amorphous Al2O3 with 7.2 OH per nm², reaction [C6H6N]* + Mo(cht)(CO)3 → [C6H6N]Mo(cht)(CO)2* + CO (Mo(cht)(CO)3 = tricarbonyl(cycloheptatriene)molybdenum) at a full inhibitor layer of aniline (bound by aniline + OH* → C6H6N* + H2O; 4.5 per nm²), 1.11 nm² cell, gas at 10 Pa
functional: transition-state theory on rev-vdW-DF2//r2SCAN+rVV10
remark: not checked against measurements; from a constrained structure, not a true saddle; one patch of a glass that a learned potential made; the final products' energy is unknown; the slab has a lower form; with estimated vibrations
log10 of the net turnover frequency in s⁻¹ at 150 °C, neglecting competing reactions: -68.0
log10 of the net turnover frequency in s⁻¹ at 250 °C, neglecting competing reactions: -55.4
log10 of the net turnover frequency in s⁻¹ at 350 °C, neglecting competing reactions: -46.8

bare Ru(0001), reaction [C6H17N2Si]* + Hf(NMe2)4 → NMe2* + [C6H17N2Si]Hf(NMe2)3* (Hf(NMe2)4 = tetrakis(dimethylamido)hafnium) at a full inhibitor layer of bis(dimethylamino)dimethylsilane (bound by SiMe2(NMe2)2 → SiC6H17N2* + ½ H2; 1.9 per nm²), 1.57 nm² cell, gas at 10 Pa
functional: transition-state theory on r2SCAN+rVV10
remark: not checked against measurements; from a constrained structure, not a true saddle; the final products' energy is unknown; with estimated vibrations
log10 of the net turnover frequency in s⁻¹ at 150 °C, neglecting competing reactions: -25.3
log10 of the net turnover frequency in s⁻¹ at 250 °C, neglecting competing reactions: -21.8
log10 of the net turnover frequency in s⁻¹ at 350 °C, neglecting competing reactions: -19.3

amorphous Si₃N₄, surface groups: 4.3 NH₂/nm² + 4.3 NH/nm², reaction N-H* + MoO2Cl2 → N-MoO2Cl* + HCl at a full inhibitor layer of benzotriazole (bound by benzotriazole + NH2* → C6H4N3* + NH3; 3.4 per nm²), lateral cell area 1.16 nm², under 10 Pa of gas
functional: transition-state theory on ωB97M-V//r2SCAN+rVV10
remark: not checked against measurements; a higher saddle may lie on the way; an unconfirmed saddle; its edge-sharing tetrahedra may be unusually reactive; one patch of a glass that a learned potential made; other bonds change too; the by-product is still bonded; the slab has a lower form; with estimated vibrations
log10 of the net turnover frequency in s⁻¹ at 250 °C, neglecting competing reactions: -10.7
log10 of the net turnover frequency in s⁻¹ at 400 °C, neglecting competing reactions: -8.4
log10 of the net turnover frequency in s⁻¹ at 550 °C, neglecting competing reactions: -7.0

model Ru native oxide: disordered RuO₂ overlayer on Ru(0001), 3.8 OH per nm², reaction [C4H9S]* + Ru(tmm)(CO)3 → [C4H9S]Ru(tmm)(CO)2* + CO (Ru(tmm)(CO)3 = tricarbonyl(trimethylenemethane)ruthenium) at a full inhibitor layer of butanethiol (bound by BuSH + OH* → C4H9S* + H2O; 3.8 per nm²), less one molecule per cell,, lateral cell area 1.57 nm², under 10 Pa of gas
functional: transition-state theory on rev-vdW-DF2//r2SCAN+rVV10
remark: not checked against measurements; an unconfirmed saddle; its electronic state is in doubt; one patch of a glass that a learned potential made; the reference layer relaxed to a lower form; with estimated vibrations
log10 of the net turnover frequency in s⁻¹ at 150 °C, neglecting competing reactions: -20.4
log10 of the net turnover frequency in s⁻¹ at 250 °C, neglecting competing reactions: -16.8
log10 of the net turnover frequency in s⁻¹ at 350 °C, neglecting competing reactions: -14.2

model native oxide of W: a-WO₃, 4.1 OH nm⁻², reaction C2H3O2* + H* → AcOH at a full inhibitor layer of acetic acid (bound by AcOH + OH* → C2H3O2* + H2O; 3.4 per nm²), 1.46 nm² periodic slab model
functional: transition-state theory on ωB97M-V//r2SCAN+rVV10
remark: r2SCAN+rVV10 missed its lab check on layers' densities and losses; a higher saddle may lie on the way; one patch of a glass that a learned potential made; the loss may only thin the layer
log10 of the net turnover frequency in s⁻¹ at 150 °C, neglecting competing reactions: 0.1
log10 of the net turnover frequency in s⁻¹ at 250 °C, neglecting competing reactions: 3.6
log10 of the net turnover frequency in s⁻¹ at 350 °C, neglecting competing reactions: 5.7
log10 of the net turnover frequency in s⁻¹ at 450 °C, neglecting competing reactions: 6.9

hydroxylated m-ZrO₂(-111) with 4.5 bridging OH/nm², reaction O-[C5H13O2Si]* + MoO2Cl2 → O-MoOCl2(O[C5H13O2Si])* at a full inhibitor layer of trimethoxy(propyl)silane (bound by Si(nPr)(OMe)3 + H* → SiC5H13O2* + CH4O; 2.3 per nm²), lateral cell area 1.33 nm², under 10 Pa of gas
functional: transition-state theory on ωB97M-V//r2SCAN+rVV10
remark: not checked against measurements; from a constrained structure, not a true saddle; other bonds change too; the product can fall back, so it assumes a further step that takes 1 s; the true top may be higher; with estimated vibrations
log10 of the net turnover frequency in s⁻¹ at 250 °C, neglecting competing reactions: -10.4
log10 of the net turnover frequency in s⁻¹ at 400 °C, neglecting competing reactions: -11.4
log10 of the net turnover frequency in s⁻¹ at 550 °C, neglecting competing reactions: -12.0

dried amorphous SiO₂ surface exposing strained Si sites (free OH density 1.4 nm⁻²), reaction O-H* + Hf(NMe2)4 → O-Hf(NMe2)3* + HNMe2 (Hf(NMe2)4 = tetrakis(dimethylamido)hafnium) at a full inhibitor layer of butanethiol (bound by BuSH → C4H9S* + H*; 0.7 per nm²), lateral cell area 1.45 nm², under 10 Pa of gas
functional: transition-state theory on optB88-vdW//r2SCAN+rVV10
remark: not checked against measurements; from a constrained structure, not a true saddle; one patch of a glass that a learned potential made; the slab has a lower form; with estimated vibrations
log10 of the net turnover frequency in s⁻¹ at 150 °C, neglecting competing reactions: 1.7
log10 of the net turnover frequency in s⁻¹ at 250 °C, neglecting competing reactions: 3.1
log10 of the net turnover frequency in s⁻¹ at 350 °C, neglecting competing reactions: 1.5

a-HfO₂ with an OH site density of 6.7 sites/nm², reaction [CHO2]* + HfCp(NMe2)3 → NMe2* + [CHO2]Hf(C5H5)(NMe2)2* (HfCp(NMe2)3 = (cyclopentadienyl)tris(dimethylamido)hafnium) at a full inhibitor layer of HCOOH (bound by HCOOH + OH* → CHO2* + H2O; 6.7 per nm²), less one molecule per cell,, lateral cell area 1.19 nm², under 10 Pa of gas
functional: transition-state theory on r2SCAN+rVV10
remark: not checked against measurements; from a constrained structure, not a true saddle; one patch of a glass that a learned potential made; the product can fall back, so it assumes a further step that takes 1 s; the top may be a constrained point on the way into the layer; with estimated vibrations
log10 of the net turnover frequency in s⁻¹ at 150 °C, neglecting competing reactions: -5.6
log10 of the net turnover frequency in s⁻¹ at 250 °C, neglecting competing reactions: -8.4
log10 of the net turnover frequency in s⁻¹ at 350 °C, neglecting competing reactions: -10.3